Calculated properties

| Formula | Case | Functional | Remark | I 3d5/2 core-level binding energy (CLBE, from the surface's pre-adsorption vacuum level, aligned to one measured peak) [eV] |
|---|---|---|---|---|
| clean AlN(10-10) | I atom (bonded to Si, and to Al of the surface) of intact adsorbed SiH2I2, surface coverage 1.08 nm⁻² | HSE06 ΔSCF on r²SCAN+rVV10 geometries | its lab check passed, but had no case like this; at best metastable, as a reacted form is lower | 624.86 |